{"formula": "SnPbSSe", "sg": "Pm", "xc": "DFT-r2SCAN", "m_e* [m0]": 0.22}
{"formula": "cubic perovskite CaO3Ti", "xc": "DFT-PBE", "m_e* [m0]": 0.56}
{"formula": "Cd2TiSnO6", "sg": "R3", "xc": "DFT-PBEsol", "m_e* [m0]": 0.32}
{"formula": "GaO4P", "sg": "I-4", "case": "+3.6% strain applied along the [110] axis", "xc": "DFT-r2SCAN", "m_e* [m0]": 0.55}
{"formula": "LuScSe7Si2", "sg": "C2", "case": "at 8 GPa", "xc": "PW91", "m_e* [m0]": 0.50}
{"formula": "ZrSiO4", "sg": "P21212", "xc": "DFT-PBEsol", "m_e* [m0]": 0.97}
{"formula": "cubic CsPbBr3", "sg": "Pm-3m", "case": "+1.5% biaxial strain in the (001) plane", "xc": "DFT (LDA)", "m_e* [m0]": 0.18}
{"formula": "AgBr6Cs2Sb double perovskite", "xc": "DFT-r2SCAN", "m_e* [m0]": 0.28}
{"formula": "anhydrite (CaSO4)", "sg": "Cmcm", "case": "+1% biaxial strain in the (100) plane", "xc": "DFT-PBEsol", "m_e* [m0]": 0.52}
{"formula": "β-N4Si3", "case": "+2% biaxial strain parallel to (0001)", "xc": "GFN1-xTB (tight binding)", "m_e* [m0]": 1.23, "measured": "N4Si3 (amorphous): electron mass 0.5 m_e (film, approximate value)"}
{"formula": "GeN8Si2Sn2Zr", "sg": "Pm", "case": "-3% strain applied along the [001] axis", "xc": "DFT (LDA)", "m_e* [m0]": 0.31}
{"formula": "As3HSr5", "sg": "P6_3/mcm", "xc": "DFT-PBEsol", "remark": "doubtful", "m_e* [m0]": 0.43}
{"formula": "Cd4MgS6Zn", "sg": "P3m1", "case": "+1.2% biaxial strain parallel to (10-10)", "xc": "DFT-r2SCAN", "m_e* [m0]": 0.19}
{"formula": "CdP2", "sg": "P2_1/c", "xc": "PBE+D3", "m_e* [m0]": 0.23}
{"formula": "BaPbHfZrO6", "sg": "Pmmm", "case": "+2% uniaxial strain along [010], other dimensions held", "xc": "rSCAN", "remark": "doubtful", "m_e* [m0]": 0.72}
{"formula": "NTa", "sg": "I4_1md", "case": "-1% biaxial strain parallel to (001)", "xc": "GLLB-SC", "m_e* [m0]": 0.48}